Calculated properties

## Be2SrGe2 in P4/nmm
r2SCAN results
width of the hyperbolic range of photon energy: 0.47 eV
chroma C*: 5
lightness L*: 69
redness a*: 4
yellowness b*: -3
least plasma energy over polarisations: 1.57 eV

## InTiS2 in R-3m
r2SCAN+rVV10 results
width of the hyperbolic range of photon energy: 0.12 eV
chroma C*: 8
lightness L*: 79
redness a*: -1
yellowness b*: 8
least plasma energy over polarisations: 2.48 eV

## Ga2Zn2Sr in I4/mmm
r2SCAN results
width of the hyperbolic range of photon energy: 0.00 eV
chroma C*: 8
lightness L*: 76
redness a*: -7
yellowness b*: -4
least plasma energy over polarisations: 5.72 eV

## BaInAl3 in I4mm
r2SCAN results
width of the hyperbolic range of photon energy: 0.14 eV
chroma C*: 2
lightness L*: 83
redness a*: -1
yellowness b*: -2
least plasma energy over polarisations: 2.13 eV

## Bi2SrLiBr in P4/nmm
r2SCAN+rVV10 results
width of the hyperbolic range of photon energy: 1.61 eV
chroma C*: 10
lightness L*: 84
redness a*: 0.00
yellowness b*: 10
least plasma energy over polarisations: 0.40 eV

## SnCa in P4/mmm
r2SCAN results
width of the hyperbolic range of photon energy: 0.28 eV
chroma C*: 19
lightness L*: 79
redness a*: 6
yellowness b*: 18
least plasma energy over polarisations: 2.85 eV

## WC-type ZrSe in P-6m2
r2SCAN results
width of the hyperbolic range of photon energy: 0.00 eV
chroma C*: 2
lightness L*: 74
redness a*: 1
yellowness b*: 2
share of sunlight that a flat surface absorbs: 53 %

## C15 Pt2Ca in Fd-3m
r2SCAN results
width of the hyperbolic range of photon energy: 0.00 eV
chroma C*: 6
lightness L*: 80
redness a*: 0.00
yellowness b*: 6
least plasma energy over polarisations: 4.89 eV

## IrCoB2 in Pmc21
r2SCAN results
width of the hyperbolic range of photon energy: 0.00 eV
chroma C*: 2
lightness L*: 79
redness a*: 1
yellowness b*: 1
least plasma energy over polarisations: 1.51 eV

## ZnBaAsP in P4/nmm
r2SCAN+rVV10 results
width of the hyperbolic range of photon energy: 1.43 eV
chroma C*: 8
lightness L*: 56
redness a*: 3
yellowness b*: -7
least plasma energy over polarisations: 0.10 eV

## Nb3Si2 in P4/mbm
r2SCAN+rVV10 results
width of the hyperbolic range of photon energy: 0.00 eV
chroma C*: 5
lightness L*: 77
redness a*: 2
yellowness b*: 4
least plasma energy over polarisations: 3.06 eV

## CdPt2Sr2 in Immm
r2SCAN results
width of the hyperbolic range of photon energy: 0.00 eV
chroma C*: 3
lightness L*: 71
redness a*: -3
yellowness b*: 1
least plasma energy over polarisations: 3.69 eV